Task: estimate the r2SCAN+rVV10 result for TlGdZnS3 (space group Cmcm).
Answer: magnitude of the Gd spin magnetic moment with spin-orbit coupling 6.93 μ_B